Calculated properties

At the harmonic transition-state theory on RPBE//rev-vdW-DF2 level, the reaction Al(acac)(CH3)* → Al(CH3)* + acac* on Al-terminated RuAl(100) (acac: acetylacetonate) shows a log10 of the forward rate constant in s⁻¹ (200 °C) of -4.2, a log10 of the forward rate constant in s⁻¹ (300 °C) of -0.9, a log10 of the forward rate constant in s⁻¹ (400 °C) of 1.4 and a log10 of the backward rate constant in s⁻¹ (300 °C, per site at unit coverages) of 13.1.
At the harmonic transition-state theory on r²SCAN+rVV10//rev-vdW-DF2 level, the CH3CH(CH2)CH3 detachment step on Al–Ni-terminated NiAl(110) (AlCp(CH3CH(CH2)CH3)2* → AlCp(CH3CH(CH2)CH3)* + CH3CH(CH2)CH3*) (remark: the same calculation in rev-vdW-DF2 missed its lab check on barriers; the saddle has no imaginary mode on a rigid slab) shows a log10 of the forward rate constant in s⁻¹ (200 °C) of 10.6, a log10 of the forward rate constant in s⁻¹ (300 °C) of 10.9, a log10 of the forward rate constant in s⁻¹ (400 °C) of 11.1, a log10 of the backward rate constant in s⁻¹ (300 °C, per site at unit coverages) of 8.0 and a log10 of the reaction probability per collision from the gas (300 °C) of 0.0.
According to harmonic transition-state theory on RPBE//rev-vdW-DF2, the decomposition of surface-bound SiHN(CH3)2 to surface-bound N(CH3)2 and SiH on silicon-terminated NbSi2(10-12) (remark: the barrier may be too low, as DFT didn't follow the whole path) has a log10 of the forward rate constant in s⁻¹ (200 °C) of 10.6, a log10 of the forward rate constant in s⁻¹ (300 °C) of 11.0, a log10 of the forward rate constant in s⁻¹ (400 °C) of 11.3 and a log10 of the backward rate constant in s⁻¹ (300 °C, per site at unit coverages) of 7.7.
At the harmonic transition-state theory on optB88-vdW//rev-vdW-DF2 level, the decomposition of chemisorbed or physisorbed CH3C(CH2)CH3 to surface-bound CH3C(CH2)CH2 and H on N/Ti-terminated TiN(100) (remark: the same calculation in rev-vdW-DF2 missed its lab check on barriers) shows a log10 of the forward rate constant in s⁻¹ (200 °C) of 0.2, a log10 of the forward rate constant in s⁻¹ (300 °C) of 2.2, a log10 of the forward rate constant in s⁻¹ (400 °C) of 3.7, a log10 of the backward rate constant in s⁻¹ (300 °C, per site at unit coverages) of 5.1 and a log10 of the reaction probability per collision from the gas (300 °C) of -7.9.
At the harmonic transition-state theory on rev-vdW-DF2 level, C2H6_ad → C2H5_ad + H_ad on δ-Ni2Si (100) (Ni-terminated, axes b < a < c) (remark: this method missed its lab check on barriers) shows a log10 of the forward rate constant in s⁻¹ (200 °C) of 5.4, a log10 of the forward rate constant in s⁻¹ (300 °C) of 6.7, a log10 of the forward rate constant in s⁻¹ (400 °C) of 7.5, a log10 of the backward rate constant in s⁻¹ (300 °C, per site at unit coverages) of 9.2 and a log10 of the reaction probability per collision from the gas (300 °C) of -5.0.
According to harmonic transition-state theory on optB88-vdW//rev-vdW-DF2, the reaction Ru(C2H5)Cp(CO)2* → Ru(C2H5)(CO)2* + (Cp)* on Ru(0001) precovered with 7.5 H per nm² (surface cell area 1.59 nm²) (remark: the same calculation in rev-vdW-DF2 missed its lab check on clean surfaces' barriers; DFT didn't follow the whole path; may be too fast, as any rise to the separated fragments isn't counted) has a log10 of the forward rate constant in s⁻¹ (200 °C) of 7.5, a log10 of the forward rate constant in s⁻¹ (300 °C) of 8.5, a log10 of the forward rate constant in s⁻¹ (400 °C) of 9.1 and a log10 of the reaction probability per collision from the gas (300 °C, if the layer doesn't block it) of 0.0.
At the harmonic transition-state theory on rev-vdW-DF2 level, the reaction RhO(EtCp)* → RhO* + (EtCp)* on Rh(111) (remark: this method missed its lab check on barriers; DFT didn't follow the whole path) shows a log10 of the forward rate constant in s⁻¹ (200 °C) of 4.0, a log10 of the forward rate constant in s⁻¹ (300 °C) of 5.4, a log10 of the forward rate constant in s⁻¹ (400 °C) of 6.4 and a log10 of the backward rate constant in s⁻¹ (300 °C, per site at unit coverages) of 7.0.
At the harmonic transition-state theory on RPBE//rev-vdW-DF2 level, the reaction CH3CHOH* → CH3CHO* + H* on Mo(110) shows a log10 of the forward rate constant in s⁻¹ (200 °C) of 7.6, a log10 of the forward rate constant in s⁻¹ (300 °C) of 8.5, a log10 of the forward rate constant in s⁻¹ (400 °C) of 9.2 and a log10 of the backward rate constant in s⁻¹ (300 °C, per site at unit coverages) of -2.6.
According to harmonic transition-state theory on rev-vdW-DF2, the reaction MoN* → Mo* + N* on Mo/N-terminated β-Mo2N(001) (remark: this method missed its lab check on barriers; the saddle has no imaginary mode on a rigid slab; the barrier may be too low, as DFT didn't follow the whole path) has a log10 of the forward rate constant in s⁻¹ (200 °C) of 1.6, a log10 of the forward rate constant in s⁻¹ (300 °C) of 3.5, a log10 of the forward rate constant in s⁻¹ (400 °C) of 4.9 and a log10 of the backward rate constant in s⁻¹ (300 °C, per site at unit coverages) of 4.8.
At the harmonic transition-state theory on RPBE//rev-vdW-DF2 level, *CCHCHCHC → *CCHCHCC + *H over Cu(111) (remark: a much lower path may exist) shows a log10 of the forward rate constant in s⁻¹ (200 °C) of -5.1, a log10 of the forward rate constant in s⁻¹ (300 °C) of -1.8, a log10 of the forward rate constant in s⁻¹ (400 °C) of 0.5 and a log10 of the backward rate constant in s⁻¹ (300 °C, per site at unit coverages) of 3.1.
At the harmonic transition-state theory on r²SCAN+rVV10//rev-vdW-DF2 level, the reaction NH3* + I* → NH2* + HI* on Si-terminated TaSi2(10-12) (remark: the same calculation in rev-vdW-DF2 missed its lab check on barriers; the surface itself rearranges) shows a log10 of the forward rate constant in s⁻¹ (200 °C, per site at unit coverages) of -1.6, a log10 of the forward rate constant in s⁻¹ (300 °C, per site at unit coverages) of 1.0 and a log10 of the forward rate constant in s⁻¹ (400 °C, per site at unit coverages) of 2.8.
At the harmonic transition-state theory on optB88-vdW//rev-vdW-DF2 level, the decomposition of chemisorbed or physisorbed HfBr3 to surface-bound HfBr2 and Br on Hf/N-terminated HfN(100) (remark: the same calculation in rev-vdW-DF2 missed its lab check on barriers; the program warned about an electronic state) shows a log10 of the forward rate constant in s⁻¹ (200 °C) of 10.0, a log10 of the forward rate constant in s⁻¹ (300 °C) of 10.4, a log10 of the forward rate constant in s⁻¹ (400 °C) of 10.7 and a log10 of the backward rate constant in s⁻¹ (300 °C, per site at unit coverages) of 8.4.
According to harmonic transition-state theory on rev-vdW-DF2, the decomposition of surface-bound SiF3CH3 to surface-bound CH3 and SiF3 on silicon-terminated NiSi2(111) (remark: this method missed its lab check on barriers) has a log10 of the forward rate constant in s⁻¹ (200 °C) of -6.9, a log10 of the forward rate constant in s⁻¹ (300 °C) of -3.7, a log10 of the forward rate constant in s⁻¹ (400 °C) of -1.4, a log10 of the backward rate constant in s⁻¹ (300 °C, per site at unit coverages) of -7.5 and a log10 of the reaction probability per collision from the gas (300 °C) of -17.1.
According to harmonic transition-state theory on RPBE//rev-vdW-DF2, the reaction Ni(Cp)* → Ni(cyclo[CCHCHCHCH])* + H* on Ni/Si-terminated NiSi(111) (remark: a much lower path may exist) has a log10 of the forward rate constant in s⁻¹ (200 °C) of -6.0, a log10 of the forward rate constant in s⁻¹ (300 °C) of -2.8, a log10 of the forward rate constant in s⁻¹ (400 °C) of -0.6 and a log10 of the backward rate constant in s⁻¹ (300 °C, per site at unit coverages) of -3.2.
According to harmonic transition-state theory on RPBE//rev-vdW-DF2, the reaction CC(O)O* → CO2* + C* on Ir(211) has a log10 of the forward rate constant in s⁻¹ (200 °C) of 4.6, a log10 of the forward rate constant in s⁻¹ (300 °C) of 6.3, a log10 of the forward rate constant in s⁻¹ (400 °C) of 7.5 and a log10 of the backward rate constant in s⁻¹ (300 °C, per site at unit coverages) of 2.7.
According to harmonic transition-state theory on rev-vdW-DF2, the Ir(CH2CHCH2)2(CH2CHCH)* → Ir(CH2CHCH2)2* + CH2CHCH* reaction on silicon-terminated IrSi(011) (axes b < a < c) (remark: this method missed its lab check on barriers) has a log10 of the forward rate constant in s⁻¹ (200 °C) of 2.9, a log10 of the forward rate constant in s⁻¹ (300 °C) of 4.4, a log10 of the forward rate constant in s⁻¹ (400 °C) of 5.4 and a log10 of the backward rate constant in s⁻¹ (300 °C, per site at unit coverages) of -0.3.
At the harmonic transition-state theory on rev-vdW-DF2 level, the reaction SiF2I* → SiFI* + F* on Si-terminated CoSi2(111) (remark: this method missed its lab check on barriers) shows a log10 of the forward rate constant in s⁻¹ (200 °C) of 7.0, a log10 of the forward rate constant in s⁻¹ (300 °C) of 8.0, a log10 of the forward rate constant in s⁻¹ (400 °C) of 8.7 and a log10 of the backward rate constant in s⁻¹ (300 °C, per site at unit coverages) of 11.0.
At the harmonic transition-state theory on RPBE//rev-vdW-DF2 level, the surface reaction CHCHCHC_ads → CHCHC_ads + CH_ads at the Al/Sc-terminated (111) surface of Al3Sc (remark: a much lower path may exist) shows a log10 of the forward rate constant in s⁻¹ (200 °C) of -2.4, a log10 of the forward rate constant in s⁻¹ (300 °C) of 0.4, a log10 of the forward rate constant in s⁻¹ (400 °C) of 2.3 and a log10 of the backward rate constant in s⁻¹ (300 °C, per site at unit coverages) of 5.5.
At the harmonic transition-state theory on rev-vdW-DF2 level, the reaction Ti(N(CH3)2)2Cl2* → Ti(N(CH3)2)Cl2* + N(CH3)2* on Si-terminated C54-TiSi2(111) precovered with 17.6 Si per nm² (1.36 nm² cell) (remark: this method missed its lab check on clean surfaces' barriers; the surface itself rearranges; the layer rearranges into a lower form than its reference; the layer has a lower arrangement that the search missed; the saddle has no imaginary mode on a rigid slab; counts from the reactant's rearranged layer; the search may have missed a lower arrangement of the layer; DFT didn't follow the whole path) shows a log10 of the forward rate constant in s⁻¹ (200 °C) of 11.1, a log10 of the forward rate constant in s⁻¹ (300 °C) of 11.2, a log10 of the forward rate constant in s⁻¹ (400 °C) of 11.3 and a log10 of the backward rate constant in s⁻¹ (300 °C, per site at unit coverages) of -0.2.
At the harmonic transition-state theory on r²SCAN+rVV10//rev-vdW-DF2 level, *WO2(C2H5)Cl → *WO2(C2H4)Cl + *H over W(110) (remark: the same calculation in rev-vdW-DF2 missed its lab check on barriers) shows a log10 of the forward rate constant in s⁻¹ (200 °C) of 5.0, a log10 of the forward rate constant in s⁻¹ (300 °C) of 6.3, a log10 of the forward rate constant in s⁻¹ (400 °C) of 7.2 and a log10 of the backward rate constant in s⁻¹ (300 °C, per site at unit coverages) of -4.0.
According to harmonic transition-state theory on rev-vdW-DF2, the surface step SiHOC(CH3)(CHC(CH3)(O))* → SiOC(CH3)(CHC(CH3)(O))* + H* on the Ni(111) surface (remark: this method missed its lab check on barriers) has a log10 of the forward rate constant in s⁻¹ (200 °C) of 8.9, a log10 of the forward rate constant in s⁻¹ (300 °C) of 9.7, a log10 of the forward rate constant in s⁻¹ (400 °C) of 10.2 and a log10 of the backward rate constant in s⁻¹ (300 °C, per site at unit coverages) of 8.5.
According to harmonic transition-state theory on RPBE//rev-vdW-DF2, the reaction Cu(hfac)(vtms)* → Cu(hfac)* + vtms* on Al-terminated θ-CuAl2(001) precovered with 15.9 Al per nm² (1.83 nm² cell, hfac: hexafluoroacetylacetonate, vtms: vinyltrimethylsilane, SiC5H12) (remark: the surface itself rearranges; a bond is so stretched that an adsorbate may be little more than its pieces; an adsorbed state may be short-lived; it may split as it lands; only an estimate, as no saddle converged; may be too fast, as any rise to the separated fragments isn't counted; further bonds break past the saddle) has a log10 of the forward rate constant in s⁻¹ (200 °C) of 11.3, a log10 of the forward rate constant in s⁻¹ (300 °C) of 11.6 and a log10 of the forward rate constant in s⁻¹ (400 °C) of 11.8.
According to harmonic transition-state theory on r²SCAN+rVV10//rev-vdW-DF2, the conversion of Ta(NH2)Br* to Ta(HBr)(NH)* on N-terminated ε-TaN(10-11) (remark: the same calculation in rev-vdW-DF2 missed its lab check on barriers; only an estimate, as no saddle converged) has a log10 of the forward rate constant in s⁻¹ (200 °C) of -14.8, a log10 of the forward rate constant in s⁻¹ (300 °C) of -9.7, a log10 of the forward rate constant in s⁻¹ (400 °C) of -6.1 and a log10 of the backward rate constant in s⁻¹ (300 °C) of 8.7.
According to harmonic transition-state theory on rev-vdW-DF2, *PtO2 → *PtO + *O over Pt(111) (remark: this method missed its lab check on barriers) has a log10 of the forward rate constant in s⁻¹ (200 °C) of 1.4, a log10 of the forward rate constant in s⁻¹ (300 °C) of 3.5, a log10 of the forward rate constant in s⁻¹ (400 °C) of 4.9, a log10 of the backward rate constant in s⁻¹ (300 °C, per site at unit coverages) of 4.2 and a log10 of the reaction probability per collision from the gas (300 °C) of 0.0.
At the harmonic transition-state theory on RPBE//rev-vdW-DF2 level, the dissociation of adsorbed SiIN(CH3)2 into adsorbed N(CH3)2 and SiI on the Si-terminated (112) surface of tetragonal WSi2 shows a log10 of the forward rate constant in s⁻¹ (200 °C) of 12.8, a log10 of the forward rate constant in s⁻¹ (300 °C) of 12.9, a log10 of the forward rate constant in s⁻¹ (400 °C) of 12.9 and a log10 of the backward rate constant in s⁻¹ (300 °C, per site at unit coverages) of 8.0.
According to harmonic transition-state theory on r²SCAN+rVV10//rev-vdW-DF2, the splitting of surface-bound SiH3OC(CH3)(CHC(CH3)(O)) into surface-bound SiH2OC(CH3)(CHC(CH3)(O)) and one H adatom on the CsCl-type RuSi(110) slab terminated by Ru and Si (remark: the same calculation in rev-vdW-DF2 missed its lab check on barriers; a lower, chelated state may have been missed; it probably has a faster way to split) has a log10 of the forward rate constant in s⁻¹ (200 °C) of 10.8, a log10 of the forward rate constant in s⁻¹ (300 °C) of 11.3 and a log10 of the forward rate constant in s⁻¹ (400 °C) of 11.7.
At the harmonic transition-state theory on optB88-vdW//rev-vdW-DF2 level, the elementary step AlBr2Cl* + * → AlBrCl* + Br* on Al3Ta(110) with Al termination (remark: the same calculation in rev-vdW-DF2 missed its lab check on barriers) shows a log10 of the forward rate constant in s⁻¹ (200 °C) of 8.3, a log10 of the forward rate constant in s⁻¹ (300 °C) of 9.1, a log10 of the forward rate constant in s⁻¹ (400 °C) of 9.7, a log10 of the backward rate constant in s⁻¹ (300 °C, per site at unit coverages) of 11.7 and a log10 of the reaction probability per collision from the gas (300 °C) of 0.0.
At the harmonic transition-state theory on optB88-vdW//rev-vdW-DF2 level, the reaction CHNH* → HCN* + H* on Si-terminated ZrSi2(021) (axes c < a < b) (remark: the same calculation in rev-vdW-DF2 missed its lab check on barriers) shows a log10 of the forward rate constant in s⁻¹ (200 °C) of 1.6, a log10 of the forward rate constant in s⁻¹ (300 °C) of 3.6, a log10 of the forward rate constant in s⁻¹ (400 °C) of 4.9 and a log10 of the backward rate constant in s⁻¹ (300 °C, per site at unit coverages) of 1.7.
According to harmonic transition-state theory on rev-vdW-DF2, the reaction Al(C2H5)(EtCp)* → Al(C2H5)* + (EtCp)* on Al/Co-terminated CoAl(110) (remark: this method missed its lab check on barriers; the program warned about an electronic state; the saddle has no imaginary mode on a rigid slab) has a log10 of the forward rate constant in s⁻¹ (200 °C) of 7.5, a log10 of the forward rate constant in s⁻¹ (300 °C) of 8.5 and a log10 of the forward rate constant in s⁻¹ (400 °C) of 9.2.
At the harmonic transition-state theory on RPBE//rev-vdW-DF2 level, the reaction Al(Me-amd)(C2H5)2* → Al(Me-amd)(C2H5)* + C2H5* on Al/Rh-terminated RhAl(110) (Me-amd: N,N'-dimethylacetamidinate) (remark: the reactant is unbound in this method, so this means little) shows a log10 of the forward rate constant in s⁻¹ (200 °C) of 13.0, a log10 of the forward rate constant in s⁻¹ (300 °C) of 13.0 and a log10 of the forward rate constant in s⁻¹ (400 °C) of 13.0.
According to harmonic transition-state theory on optB88-vdW//rev-vdW-DF2, the reaction SiHOC(CH3)(CHC(CH3)(O))* → SiOC(CH3)(CHC(CH3)(O))* + H* on Si-terminated PtSi(011) (axes b < a < c) (remark: the same calculation in rev-vdW-DF2 missed its lab check on barriers) has a log10 of the forward rate constant in s⁻¹ (200 °C) of 7.9, a log10 of the forward rate constant in s⁻¹ (300 °C) of 8.9, a log10 of the forward rate constant in s⁻¹ (400 °C) of 9.6 and a log10 of the backward rate constant in s⁻¹ (300 °C, per site at unit coverages) of 7.5.
At the harmonic transition-state theory on RPBE//rev-vdW-DF2 level, CHCHCC* dissociation into CHCHC* and C* on the Al-terminated Al3Ti(110) surface shows a log10 of the forward rate constant in s⁻¹ (200 °C) of -4.2, a log10 of the forward rate constant in s⁻¹ (300 °C) of -1.3, a log10 of the forward rate constant in s⁻¹ (400 °C) of 0.8 and a log10 of the backward rate constant in s⁻¹ (300 °C, per site at unit coverages) of 5.0.